DFT (r2SCAN) predicts that the (11-20) surface of KTlAu2Te2 (P-3m1, #164) (4.7 Å thick) has a valence band maximum below the vacuum level of 4.09 eV.
hybrid DFT (HSE06) gives Mn replacing Al (site 1 of 3) in ZrGa2-type TiAl2 (1-in-24 replacement) an electronic DOS in a window of about ±0.4 eV centered on the Fermi energy of 0.356 states/eV per atom, a spin polarisation near the Fermi level of -2.22 % and a max. atomic spin moment m_s of 4.136 μB.
hybrid DFT (HSE06) gives Y replacing Sc in LaLuSc2O6 (Imm2, #44) (1-in-6 replacement) a ΔE_sub of 0.76 eV.
DFT (LDA) gives W2B3 (Imm2, #44) an electronic DOS in a window of about ±0.4 eV centered on the Fermi energy of 0.274 states/eV per atom.
BLYP gives Y2RuNi (Fm-3m) an electronic DOS in a window of about ±0.4 eV centered on the Fermi energy of 0.569 states/eV per atom.
hybrid DFT (HSE06) gives the (101) surface of La3Cr2N6 (I4/mmm) (11.2 Å film) (remark: doubtful) a total magnetic moment per atom of 0.27 Bohr magnetons per atom.
hybrid DFT (HSE06) gives the (10-10) surface of Mg3Ir2RhIn3 (P-62m, #189) (13.2 Å thick) an electronic DOS in a window of about ±0.2 eV centered on the Fermi energy of 0.342 states/eV per atom.
DFT (LDA) predicts that a neutral vacant Ca site (site 2 of 2) in Ca4YSe5 (I4/mmm, #139) (cell size N_atoms = 30) has an electronic DOS in a window of about ±0.4 eV centered on the Fermi energy of 0.100 states/eV per atom.
DFT (PBEsol) predicts that the (001) surface of PdNi2Sn4 (C2/m, #12) (10.1 Å thick) has a computed band gap of 0.00 eV.
hybrid DFT (HSE06) predicts that the (010) surface of Sc2Ni2Zn (Immm, #71) (5.1 Å thick) (remark: doubtful: it includes the strain energy of another functional's geometry) has a surface energy per unit area of 1.77 J m⁻².
hybrid DFT (HSE06) gives the (11-20) surface of Hf3NbC2Si2 (P3m1, #156) (6.4 Å thick) an electronic DOS in a window of about ±0.2 eV centered on the Fermi energy of 0.410 states/eV per atom.
DFT (PBEsol) gives a neutral N vacancy in MoN (P63/mmc) (32-atom cell, N-rich) a defect formation energy of 1.77 eV.